DFT results

| formula | space group | theory | remark | highest-frequency Γ mode without LO–TO splitting [cm⁻¹] |
|---|---|---|---|---|
| V₃Mn₄Ga | Pmmm | r2SCAN | doubtful; without LO-TO splitting | 286 |
| Sc₄PtPd₂Zn | R3̄m | HSE06 | without LO-TO splitting | 247 |
| VCr₂AlB₄ | Pmmm | PBEsol | without LO-TO splitting | 917 |
| ErTi₃N₄ | P6₃/mmc | MACE-MPA-0 (machine-learned potential) | without LO-TO splitting | 595 |